At the HISS + transition-state theory with r2SCAN prefactors level, interstitial hydrogen in amorphous indium gallium zinc oxide (In:Ga:Zn = 5:1:6) (remark: a learned potential made the glass; the activation energy is too high, to judge by measurements) shows a standard deviation over samples of the activation energy of the defect's diffusivity (charge +1, 100 to 400 °C) of 0.14 eV.
According to DD-PBE0 + transition-state theory with r2SCAN prefactors, an O vacancy in amorphous Ga-Zn oxide (Ga:Zn = 1:5) (remark: a learned potential made the glass; not checked against measurements) has a standard deviation over samples of the activation energy of the defect's diffusivity (charge +2, 100 to 400 °C) of 0.13 eV.